Computed values

crystal, symmetry, system, observed, functional, remark, result
RhPtBeZn(110) slab, "F-43m, No. 216", slab: large, -, r²SCAN, -, adsorption energy of OH by r2SCAN -0.86 eV; adsorption energy of OOH by r2SCAN 2.71 eV; adsorption energy of OH less that of OOH by r2SCAN -3.572 eV
HfVO4(010) slab, "P2/c, No. 13", on: cation, -, r²SCAN+U, -, adsorption energy of CO on a metal or metalloid ion -0.38 eV; adsorption energy of H2O on a metal or metalloid ion -1.08 eV; adsorption energy of CO on a metal or metalloid ion less that of H2O 0.70 eV
CuHg3Se4, "I-42m, No. 121", -, -, r²SCAN+rVV10, -, elongation of the equilibrium shape 1; flatness of the equilibrium shape 1.02; share of the equilibrium shape on its main form of face 54 %; mean surface energy of the equilibrium shape 0.39 J/m²; formation energy of a 5 nm particle -0.116 eV per atom; sphericity of the equilibrium shape 0.96
Gd3Cu3Sb4, I-43d, -, -, r²SCAN, the magnetic order is undecided, net moment 0.70 μB per atom
Ag2CdSnTe3S, "Cm, No. 8", -, -, HSE06 with spin-orbit coupling, -, spin splitting at the conduction edge in HSE06 35 meV; linear coefficient of the conduction edge's spin splitting in HSE06 1.25 eV Å; share of Rashba's pattern in the conduction edge's spins in HSE06 97 %; share of the conduction edge's spins on one axis in HSE06 66 %; overall share of the conduction edge's spins on one axis in HSE06 64 %; valley splitting of the valence edge in HSE06 0.000 meV
Pd5Si2(111) slab, "C2/c, No. 15", -, -, r²SCAN, -, work function 4.48 eV
CuNiCoS4, "Imma, No. 74", -, -, r²SCAN+rVV10, with most of the surface rearranged, elongation of the equilibrium shape 1.03; flatness of the equilibrium shape 1.028; share of the equilibrium shape on its main form of face 27 %; mean surface energy of the equilibrium shape 1.09 J/m²; formation energy of a 5 nm particle -0.382 eV per atom; sphericity of the equilibrium shape 0.96
calcium carbonate (CaCO3), "P321, No. 150", -, -, HSE, -, calculated band gap 7.04 eV
B2 MgAu(110) slab, -, -, -, the study of adsorption in HSE06 (starting from r²SCAN's structures), -, adsorption energy of H by HSE06 0.092 eV; adsorption energy of CO by HSE06 -0.25 eV; adsorption energy of H less that of CO by HSE06 0.34 eV
MgBe15Sn16P32, P-4, -, -, r²SCAN, -, net moment 0.00 μB per atom
Ba4Nb2O9, "P6_3/m, No. 176", -, -, r²SCAN, -, depth of the self-trapped electron's level 1.81 eV; electron self-trapping energy 0.71 eV; self-trapping energy of an electron on a metal or metalloid 0.71 eV
V5Te4, C2/m, (20-1) surface, -, r²SCAN, -, adsorption energy of whole H2 in r2SCAN -0.26 eV
Y5P4S, "I4/mmm, No. 139", -, -, r²SCAN+rVV10, -, shear modulus 67 GPa; Young's modulus 162 GPa
HoAu2Zn9, I41/amd, (110) surface, -, r²SCAN, -, work function 4.09 eV
Sr8Hf7WN16, "C2/m, No. 12", -, -, r²SCANh, -, density 8.76 g/cm³; energy above competing phases 77 meV/atom
CoNi7Si8, "P-1, No. 2", -, -, r²SCAN+rVV10, -, density 6.12 g/cm³; energy above competing phases 3 meV/atom; cohesive energy 5.36 eV/atom; states at Fermi level 0.23 per eV per atom
UOs2, "P6_3/mmc, No. 194", -, -, r²SCAN, -, energy of formation -0.15 eV per atom
WTc2P12, "C2/c, No. 15", -, -, r²SCAN, -, density 5.39 g/cm³; energy above competing phases 48 meV/atom; cohesive energy 4.46 eV/atom
Mg2Rh3Si(132) slab, "Cmmm, No. 65", -, -, r²SCAN, -, surface energy 1.83 J/m²
orthorhombic distrontium silicide(102) slab, -, -, -, r²SCAN+rVV10, -, surface energy 0.79 J/m²
Ba2SiSe4, "P2_1/m, No. 11", start: r²SCAN, -, GW (G0W0 from r²SCAN), -, calculated band gap 4.01 eV
LiTa11Si24, C2, -, -, r²SCAN, -, energy of formation -0.39 eV per atom
Ca4CoO6, "R-3c, No. 167", -, -, r²SCAN+rVV10, the magnetic order is undecided, largest atomic moment 0.86 μB; magnetisation 0.00 T; lead of parallel spins over the best other order -1 meV per magnetic atom
Sr8Pd23HfO32, "I-4m2, No. 119", -, -, r²SCAN, -, volume 12.6 Å³ per atom
Rb6AlSb3, "P2_1/m, No. 11", "neutral Al-site vacancy (VAl), in the aluminum-rich limit", -, r²SCAN+rVV10, -, defect formation energy 1.91 eV
ZnIn2GeN4, "Pc, No. 7", -, -, r²SCAN, -, "electrons' distance to the next band at their edge 2.79 eV; holes' least distance to the next band, among the states near their edge 0.05 eV; hole mass in the lightest direction 0.47 mₑ; hole mass in the heaviest direction 2.29 mₑ; distance from the holes' edge to the other spin's 0.00 eV; holes' distance to the next band at their edge 0.11 eV"
Zn2FeCr3O8, R-3m, -, -, r²SCAN+U, -, volume 10.4 Å³ per atom
Ag8Hg4Ge3VO16(001) slab, "Cm, No. 8", -, -, r²SCAN, -, surface energy 0.42 J/m²
SrPdAs(10-12) slab, "P6_3/mmc, No. 194", -, -, r²SCAN, -, adsorption energy of C by r2SCAN 3.17 eV; adsorption energy of CH3 by r2SCAN 0.56 eV; adsorption energy of C less that of CH3 by r2SCAN 2.61 eV
stannite copper cadmium germanium selenide, -, -, "density 5.45 g/cm³ (α, stannite type)", r²SCAN+rVV10, -, density 5.73 g/cm³; energy above competing phases 2 meV/atom; cohesive energy 3.46 eV/atom
Y2AuTe, "Cmcm, No. 63", -, -, r²SCAN+rVV10, -, volume 26.4 Å³ per atom
TiGeSi, "C2/c, No. 15", B interstitial defect (B_i), -, r²SCAN, -, binding energy of one added B atom -1.24 eV; volume that one added B atom takes up 5.5 Å³; change of the cell's net moment with one B atom added 0.00 μB